dissociation of [Ti(H2O)6]³⁺ into [Ti(OH)(H2O)5]²⁺ and H⁺ in water
functional: ωB97M-V/SMD//B3LYP-D4 with 12 explicit outer waters
remark: this method missed its lab check; the method's mean absolute error on like measurements is 1.6 log units
pKa at 25 °C: 0.8
standard Gibbs energy of reaction at 25 °C: 4.5 kJ/mol

aqueous ionization of [Hf(OH)3(H2O)4]⁺ to [Hf(OH)4(H2O)2] and H⁺ accompanied by H2O loss
functional: PBE0-D3(BJ)/SMD//B3LYP-D4 with 12 explicit outer waters
remark: the same calculation in ωB97M-V/SMD missed its lab check; the method's mean absolute error on like measurements is 2.2 log units
pKa at 25 °C: 3.4

the aqueous equilibrium [Mn(NO3)(H2O)5]⁺ ⇌ [Mn(NO3)(OH)(H2O)4] + H⁺, ligand, in any protonation state: nitrate
functional: ωB97M-V/SMD//B3LYP-D4 with no outer waters and a literature proton hydration energy
remark: this method missed its lab check; the method's mean absolute error on like measurements is 4.1 log units
pKa at 25 °C: 9.3
standard Gibbs energy of reaction at 25 °C: 52.8 kJ/mol

acid dissociation [Ga(C6H4O2)(H2O)4]⁺ ⇌ [Ga(C6H4O2)(OH)(H2O)3] + H⁺ in water, ligand, in any protonation state: catecholate
functional: DLPNO-CCSD(T)/CBS//B3LYP-D4 plus ωB97M-V/SMD solvation with no outer waters and a literature proton hydration energy
remark: the same calculation in ωB97M-V/SMD missed its lab check; the method's mean absolute error on like measurements is 4.4 log units
pKa at 25 °C: 1.9

H⁺ release from C4H6O5 forming C4H5O5⁻ in aqueous medium, ligand, in any protonation state: L-malate
functional: r2SCAN-D4/SMD//B3LYP-D4 with 12 explicit outer waters
remark: the method's mean absolute error on like measurements is 2.0 log units
pKa at 25 °C: 5.4

loss of H⁺ from [W(OH)2(H2O)4]²⁺ to form [W(OH)3(H2O)3]⁺ in aqueous solution
functional: ωB97M-V/SMD//B3LYP-D4 with no outer waters and a literature proton hydration energy
remark: this method missed its lab check; the method's mean absolute error on like measurements is 4.1 log units
pKa at 25 °C: -4.7
standard Gibbs energy of reaction at 25 °C: -26.6 kJ/mol

dissociation of [Ru(NH3)3(H2O)3]³⁺ into [Ru(NH3)3(OH)(H2O)2]²⁺ and H⁺ in water
functional: LC-ωPBE-D3(BJ)/SMD//B3LYP-D4 with no outer waters and a literature proton hydration energy
remark: the same calculation in ωB97M-V/SMD missed its lab check; the method's mean absolute error on like measurements is 4.1 log units
pKa at 25 °C: -0.6

the aqueous equilibrium [Fe(H2O)6]²⁺ ⇌ [Fe(OH)(H2O)5]⁺ + H⁺
functional: PBE0-D3(BJ)/SMD//B3LYP-D4 with no outer waters and a literature proton hydration energy
remark: the same calculation in ωB97M-V/SMD missed its lab check; the method's mean absolute error on like measurements is 4.1 log units
pKa at 25 °C: 9.1